Calculated properties

a single Ta adatom on Cu(111) | RPBE (remark: the same calculation in r2SCAN+rVV10 missed its lab check on metal adatoms) | atomic adsorption energy with respect to the isolated atom (negative means binding): -3.331 eV
single Cu adatom on 1 ML pseudomorphic Al/Ru(0001) | RPBE (remark: the same calculation in r2SCAN+rVV10 missed its lab check on metal adatoms; the added element's arrangement is assumed) | atomic adsorption energy with respect to the isolated atom (negative means binding): -2.440 eV
one adsorbed Ru atom on a (110)-oriented W substrate compressed by 1.5% along both in-plane directions | r2SCAN+rVV10 (remark: this method missed its lab check on metal adatoms) | atomic adsorption energy with respect to the isolated atom (negative means binding): -6.665 eV
Sb monomer on Mo(110) | r2SCAN+rVV10 (remark: not checked against measurements) | atomic adsorption energy with respect to the isolated atom (negative means binding): -4.870 eV